Calculated properties

CsPa3As4 [R-3m, No. 166] was studied in DFT (PBE), where its ρ_calc equals 8.20 g/cm³, its formation energy ΔE_cp relative to the most competing phases equals 16 meV atom⁻¹, its atomisation energy per atom equals 5.09 eV atom⁻¹ and its Fermi-level density of states equals 0.98 per eV per atom.
RhGeTe [Pbca, No. 61] was studied in r²SCAN+rVV10, where its ρ_calc equals 8.55 g/cm³, its formation energy ΔE_cp relative to the most competing phases equals -106 meV atom⁻¹ and its atomisation energy per atom equals 4.67 eV atom⁻¹.
Within r2SCAN meta-GGA, ErAl3C3 [P63/mmc, No. 194] is found to have a ρ_calc of 5.48 g/cm³ and a formation energy ΔE_cp relative to the most competing phases of -115 meV atom⁻¹.
LiAlS2 [Pna21, No. 33] was studied in r2SCAN meta-GGA, where its ρ_calc equals 2.05 g/cm³, its formation energy ΔE_cp relative to the most competing phases equals -89 meV atom⁻¹ and its atomisation energy per atom equals 4.24 eV atom⁻¹.
DyCoGa4Si [P4/mmm] was studied in r2SCAN meta-GGA, where its ρ_calc equals 7.54 g/cm³, its formation energy ΔE_cp relative to the most competing phases equals 109 meV atom⁻¹ and its Fermi-level density of states equals 0.39 per eV per atom.
Within DFT (PBE), Ca3Al2Ge2 [Immm] is found to have a ρ_calc of 3.02 g/cm³, a formation energy ΔE_cp relative to the most competing phases of -3 meV atom⁻¹, an atomisation energy per atom of 3.39 eV atom⁻¹ and a Fermi-level density of states of 0.26 per eV per atom.
Within r²SCAN+rVV10, cubic CsSrBr3 [Pm-3m] is found to have a ρ_calc of 3.70 g/cm³, a formation energy ΔE_cp relative to the most competing phases of 44 meV atom⁻¹ and an atomisation energy per atom of 3.69 eV atom⁻¹.
La2SbO2 [Cmce, No. 64] was studied in r2SCAN meta-GGA, where its ρ_calc equals 6.09 g/cm³, its formation energy ΔE_cp relative to the most competing phases equals -69 meV atom⁻¹ and its atomisation energy per atom equals 6.19 eV atom⁻¹.
Within r2SCAN meta-GGA, C14 LuMg2 [P63/mmc, No. 194] is found to have a ρ_calc of 5.00 g/cm³, a formation energy ΔE_cp relative to the most competing phases of -14 meV atom⁻¹, an atomisation energy per atom of 2.63 eV atom⁻¹ and a Fermi-level density of states of 0.81 per eV per atom.
Within r²SCAN+rVV10, Li8HgCd3Cl16 [Pm] is found to have a ρ_calc of 3.37 g/cm³, a formation energy ΔE_cp relative to the most competing phases of 30 meV atom⁻¹ and an atomisation energy per atom of 3.12 eV atom⁻¹.
Ba2MgB6O12 [R-3, No. 148] was studied in r²SCAN+rVV10, where its ρ_calc equals 3.92 g/cm³, its formation energy ΔE_cp relative to the most competing phases equals 11 meV atom⁻¹ and its atomisation energy per atom equals 6.63 eV atom⁻¹.
Within r2SCAN meta-GGA, UIrSi3 [I4mm, No. 107] is found to have a ρ_calc of 9.96 g/cm³, a formation energy ΔE_cp relative to the most competing phases of -31 meV atom⁻¹, an atomisation energy per atom of 6.01 eV atom⁻¹ and a Fermi-level density of states of 0.36 per eV per atom.